{"compound": "clean C54-TiSi2(001)", "system": "S atom (bonded to Si and Ti of the surface) of reacted SO2 (split into 2 × O (on Si and Ti) and S (on Si and Ti)), at a coverage of 0.64/nm²", "method": "PBEsol ΔSCF on r2SCAN+rVV10 geometries", "remark": "its lab check passed, but had no case like this; the thin slab distorts; the surface is metastable, as it has a lower form; other products may be lower", "core-level S 2p3/2 binding energy (from the Fermi level, calibrated to one measured line) [eV]": 160.91}
{"compound": "amorphous InGa3Zn2O8 with an amorphous Al2O3 overlayer", "system": "added S atom (bonded to 1 O at 1.67 Å, 1 Al at 2.32 Å, 1 Zn at 2.55 Å and 1 In at 2.64 Å; 1.4 Å into the amorphous InGa3Zn2O8 from the interface) at an O vacancy with added S (charge +2; 1.4 Å into the amorphous InGa3Zn2O8 from the interface) in a stack", "method": "HSE06 ΔSCF", "remark": "atoms' shifts narrowly missed their lab check; one small model of the interface; includes a wider rearrangement of the stack; an unsure alignment; atoms move off their sites", "core-level S 2p3/2 binding energy (from the valence band maximum of amorphous InGa3Zn2O8, calibrated to one measured line) [eV]": 161.53}